DFT results

DFT (PBEsol) predicts that Al$_{3}$InSbAs$_{3}$ [P3m1, trigonal] has an elastic constant C33 of 126.9 GPa, an elastic constant C44 of 25.43 GPa, a Poisson's ratio (Hill average) of 0.283, a Vickers hardness (empirical estimate) of 4.734 GPa, a longitudinal speed of sound in a polycrystal of 4.868 km/s and a transverse speed of sound in a polycrystal of 2.678 km/s.

DFT (PBEsol) gives Cd$_{2}$NaCsSb$_{2}$ [P$\bar{3}$m1, trigonal] an elastic constant C33 of 29.38 GPa, an elastic constant C44 of 13.69 GPa, a Poisson's ratio (Hill average) of 0.252, a longitudinal speed of sound in a polycrystal of 2.951 km/s, a transverse speed of sound in a polycrystal of 1.698 km/s and an elastic Debye temperature of 177.8 K.